[HISS] monoclinic RbKTl2Cu4Te4 (space group C2/m) (remark: doubtful): conduction-band effective mass = 0.38 mₑ
[mBJ] monoclinic ScYAl2N4 (space group P2/m): conduction-band effective mass = 0.45 mₑ
[r2SCAN] tetragonal Rb2GaF5 (space group P4/mmm): conduction-band effective mass = 0.57 mₑ
[rVV10] Sn3Ge2S10 (space group P-3m1): conduction-band effective mass = 0.53 mₑ
[LAK] trigonal GaBNP (space group P3m1), -3.6% biaxial strain in the (0001) plane, other dimensions held: conduction-band effective mass = 0.25 mₑ
[BEEF-vdW] trigonal ordered AlAs0.25Sb0.75 (space group P3m1): conduction-band effective mass = 0.09 mₑ
[LDA] trigonal Zn2SnS2Se (space group P3m1): conduction-band effective mass = 0.42 mₑ
[r2SCAN] Cu2GeSSe2 (space group Cmc21): conduction-band effective mass = 0.07 mₑ
[r2SCAN+D3(BJ)] trigonal ordered SiSe0.5S1.5 (space group P-3m1): conduction-band effective mass = 0.39 mₑ
[PBEsol] tetragonal Cd5S2Se2Te (space group I-4m2): conduction-band effective mass = 0.06 mₑ
[PBEsol] monoclinic ordered MgSe0.5S1.5 (space group Pm) (remark: doubtful: it relaxed to a cell whose proportions differ from the given one's by over 8%): conduction-band effective mass = 0.23 mₑ
[vdW-DF3-opt2] Ca2PdO4 (space group Cmmm): conduction-band effective mass = 1.24 mₑ
[PBEsol] orthorhombic Ga2BP3 (space group Imm2): conduction-band effective mass = 0.33 mₑ
[HLE16] trigonal CaBeAsH (space group P3m1): conduction-band effective mass = 0.68 mₑ
[r2SCAN] monoclinic Be2Zn2TeSe3 (space group C2): conduction-band effective mass = 0.26 mₑ
[TASK] tetragonal Al4NPAs2 (space group P-4m2): conduction-band effective mass = 0.26 mₑ
[r2SCAN] monoclinic Mg2Sn2GeO8 (space group C2): conduction-band effective mass = 0.32 mₑ
[PBEsol] orthorhombic BaZnMgTe3 (space group Cmcm) (remark: doubtful: the gap is so narrow that the bands may be inverted): conduction-band effective mass = 0.12 mₑ
[r2SCAN+D3(BJ)-ATM] NaLuP2O6 (space group R3): conduction-band effective mass = 1.21 mₑ
[PBEsol] K5AuI4 (space group C2/m): conduction-band effective mass = 0.92 mₑ
[PBEsol] cubic ordered Cs0.75Li0.25Br (space group Pm-3m): conduction-band effective mass = 0.46 mₑ
[HSE06] monoclinic Cd3Sn2ZnO6 (space group C2) (remark: doubtful): conduction-band effective mass = 0.99 mₑ
[N12] monoclinic ordered Mg0.5Hg0.5S (space group Cm): conduction-band effective mass = 0.20 mₑ
[vdW-DF3-opt1] orthorhombic MgZn3Se2Te2 (space group Amm2): conduction-band effective mass = 0.10 mₑ